Calculated properties

ZrPtSn (P-62c) by r²SCAN → density 11.42 g/cm³, energy above competing phases 274 meV/atom, cohesive energy 5.76 eV/atom, states at Fermi level 0.64 per eV per atom
Cs2KEuF6 (Fm-3m) by r²SCAN → density 4.38 g/cm³, energy above competing phases -22 meV/atom, cohesive energy 4.35 eV/atom
PdPtCuZn (I4/mmm) by r²SCAN+rVV10 → density 13.32 g/cm³, cohesive energy 4.52 eV/atom, states at Fermi level 0.192 per eV per atom
Th2CdAl3 (P6/mmm) by r²SCAN → density 7.53 g/cm³, energy above competing phases 38 meV/atom, cohesive energy 4.35 eV/atom, states at Fermi level 0.48 per eV per atom
CuMn2O4H (C2/m) by r²SCAN → density 4.84 g/cm³, energy above competing phases 21 meV/atom, cohesive energy 4.60 eV/atom
K2Ti(TeO3)3 (P6_3/m) by r²SCAN → density 3.66 g/cm³, energy above competing phases 77 meV/atom, cohesive energy 4.29 eV/atom
TlRa2PaO6 (C2/m) by r²SCAN → density 9.49 g/cm³, energy above competing phases -55 meV/atom, cohesive energy 5.66 eV/atom
LuAgOSe (Pcca) by r²SCAN+D4 → density 8.92 g/cm³
AlRhF8 (C2/m) by r²SCAN → density 3.86 g/cm³, energy above competing phases 129 meV/atom, cohesive energy 3.94 eV/atom
AuP2 (C2/c) by r²SCAN → density 7.69 g/cm³, energy above competing phases 56 meV/atom, cohesive energy 3.48 eV/atom, states at Fermi level 0.39 per eV per atom
CsLi3Hg2S4 (P3m1) by r²SCAN+rVV10 → density 5.15 g/cm³, energy above competing phases 80 meV/atom, cohesive energy 2.91 eV/atom
Cs3MnBr5 (I4/mcm) by r²SCAN+rVV10 → density 4.10 g/cm³, energy above competing phases 9 meV/atom, cohesive energy 3.26 eV/atom [experiment: density = 3.95 g/cm³ (Cs3CoCl5 type, X-ray density, X-ray powder diffraction)]
RbTaS3 (Pna21) by r²SCAN → density 4.10 g/cm³, cohesive energy 4.85 eV/atom
CoF4 (I4/mmm) by r²SCAN+U → density 3.68 g/cm³, energy above competing phases 50 meV/atom, states at Fermi level 0.10 per eV per atom
Rh2CuPb (Fm-3m) by r²SCAN → density 12.88 g/cm³, energy above competing phases 30 meV/atom, cohesive energy 4.42 eV/atom, states at Fermi level 0.40 per eV per atom
K4PdP2S8 (P-1) by r²SCAN+rVV10 → density 2.54 g/cm³, energy above competing phases -22 meV/atom, cohesive energy 3.65 eV/atom